## Cu₄Ni in C2/m, monoclinic, (001) biaxial strain, ε = -1.5%
EAM (force field) results
mean atomic volume: 11.5 Å³ per atom